{"compound": "monoclinic CrSbSe3", "space_group": "P2_1/m", "system": "300 K", "method": "r2SCAN+rVV10", "median speed (heat carriers along the best direction) [km/s]": 1.6, "median lifetime (heat carriers along the best direction) [ps]": 22}